First-principles data

crystal  space group  theory  remark  energy of mixing from Au7In2Ga2 and Au7Cd2Ga2 in the C2/m structure [meV/atom]
Au7CdInGa2  C2  DFT-HSE06  doubtful: the cell and its end members may not have kept one structure  1.959